Calculations on the intermediate in the aqueous cleavage of the Al-O bond of Al(OH)2(H2O)-OAl(OH)2(H2O) (a cluster model of Al2O3) by H3PO4 (3 further explicit waters, etchant at 1 mol/L, a path on which the metal first binds the new group; at this point: with the bond whole and a new group other than water on the metal) with ωB97M-V/SMD//B3LYP-D4 yield a WBI of the Al–O bond to the leaving group of 0.38, an intrinsic atomic orbital partial charge on the central aluminum atom of 1.52 e and a leaving O atom charge (IAO) of -0.88 e. With r²SCAN+rVV10, we obtain for the reaction HfI4 → HfI3* + I* on amorphous TiO2 with 4.1 OH per nm² (1.46 nm² cell) (remark: not checked against measurements; one patch of a glass that a learned potential made; other bonds change too) a reaction energy from the separated reactants to the adsorbed products of -1.72 eV. With transition-state theory on optB88-vdW//r²SCAN+rVV10, we obtain for the reaction Ru(chd)(CO)3 → Ru(chd)(CO)2* + CO (Ru(chd)(CO)3 = tricarbonyl(1,3-cyclohexadiene)ruthenium) on Si(100)-2×1:H, with a single H on every dimer atom (cell footprint 1.18 nm², gas pressure set to 10 Pa) (remark: r2SCAN+rVV10 missed its lab check on sticking probabilities) a log₁₀ of the net reaction rate per surface site (s⁻¹) at 150 °C, side reactions ignored of -9.9, a log₁₀ of the net reaction rate per surface site (s⁻¹) at 250 °C, side reactions ignored of -8.1, a log₁₀ of the net reaction rate per surface site (s⁻¹) at 350 °C, side reactions ignored of -6.8 and a log₁₀ of the net reaction rate per surface site (s⁻¹) at 450 °C, side reactions ignored of -5.8. With RPBE, we obtain for Si substituting for Co at the coincidence interface of Si-terminated CoSi2(111) with Ru(0001) (one antisite atom per 0.86 nm², matched at 7:13 surface cells, rotated by 5.2°, Ru strained by 2% and 2%) (remark: not checked against measurements; an idealized interface, with no sites tried inside the Ru) an energy change on moving the solute from a substitutional site in bulk CoSi2 to the most stable segregation site of -0.98 eV. Calculations on H2O_ad + O_ad → 2 OH_ad on the mixed Al–Sc termination of Al3Sc(111) with optB88-vdW//rev-vdW-DF2 (remark: the same calculation in rev-vdW-DF2 missed its lab check) yield an activation energy relative to the separately adsorbed reactants of 0.50 eV. Calculations on a Ge atom (bonded to 3 Si at 2.48 to 2.64 Å and 1 Ge at 2.64 Å; 1.7 Å from the defect's centre; 6.0 Å into the Si0.75Ge0.25 from the interface) at a Si vacancy (charge -2; 4.5 Å into the Si0.75Ge0.25 from the interface) in a stack of SiO2 on Si0.75Ge0.25(110) biaxially strained to the Si lattice constant with PBEsol ΔSCF on HSE06 geometries (remark: atoms' shifts narrowly missed their lab check; one small model of the interface) yield a Ge 2p core-level shift relative to the mean binding energy inside defect-free Si0.75Ge0.25 of -0.49 eV, an initial-state component of the Ge 2p binding-energy shift, referenced to the average peak position inside the pristine Si0.75Ge0.25 of -0.40 eV and a final-state contribution to the Ge 2p binding-energy shift relative to the mean line inside defect-free Si0.75Ge0.25 of -0.09 eV. Calculations on gaseous Mo(CO)2(NH3) (name: amminedicarbonylmolybdenum) with ωB97M-V without VV10//ωB97X-D3(BJ) (remark: not checked against measurements; a ground state's spin is unsure) yield an orientationally averaged static electronic polarizability of 12.9 Å3. Calculations on the gas-phase reaction GeH4 + HCOOH → GeH3OCHO + H2 with PBE0-D3(BJ)//ωB97X-D3(BJ) (remark: the same calculation in ωB97M-V missed its lab check on activation energies) yield an enthalpy of activation at 298 K (singlet pathway, from separated reactants) of 141.0 kJ mol⁻¹. With rev-vdW-DF2 on r²SCAN+rVV10 geometries, we obtain for one N2 molecule on free-standing monolayer 1H-MoS2 with one Mo vacancy (remark: r2SCAN+rVV10 missed its lab check on the few such cases measured; the gas bonds to the opening on its way, and may stay there; partly strain, at r2SCAN+rVV10's lattice constant) an ETS − E_sheet − E_gas for permeation of 3.19 eV and a permeation barrier from the physisorbed state of 3.28 eV. With vdW-DF2, we obtain for Ru(0001) with adsorbed SiCl2 and no other surface species or termination layer (molecular adsorption, coverage 0.99 nm⁻²) (remark: the same calculation in r2SCAN+rVV10 missed its lab check; at best metastable, as a reacted form is lower in r2SCAN+rVV10) an energy of adsorption, negative when adsorption is favorable of -2.36 eV. Calculations on the reaction GeH(GeH3)F-GeH3 + H2O (Ge-Ge cleavage, aqueous, Ge cluster model) (associative pathway in pure water, 3 extra explicit H2O) with r²SCAN-D4/SMD//B3LYP-D4 (remark: this method missed its lab check; no saddle was found, so a constrained structure stands in for it; in ωB97M-V/SMD it lies below a neighboring minimum, so is no barrier from that side) yield a Gibbs energy of activation Δ‡G for TS1 measured from the isolated reactants (formation of the Ge-O bond, 25 °C) of 20.7 kJ mol⁻¹. Calculations on a Si atom (bonded to H and 3 Cl, and to O of the surface) of intact adsorbed SiHCl3 on bare α-Al2O3(0001) (coverage 0.73 per nm²) with HSE06 ΔSCF on r²SCAN+rVV10 geometries (remark: not checked against measurements; at best metastable, as a reacted form is lower; a bond of the surface opens) yield a Si 2p3/2 BE relative to that of Si coordinated to H and 3 Cl in SiHCl3 vapor of -0.73 eV.